DFT results

At the HSE06 level, Al replacing Ga, with added F, close to the interface of the a-SiO2/a-InGaZnO4 heterostructure, model no. 2 (2.3 Å into the a-InGaZnO4 from interface 1) (remark: one site in one model; a metastable level; the glass itself may hold the carrier; the passivant doesn't stay bonded at the defect; includes a wider rearrangement of the stack; its depth differs with its charge; this method missed its lab check) shows an Et − Ev (+1/0), a-InGaZnO4 of 2.01 eV.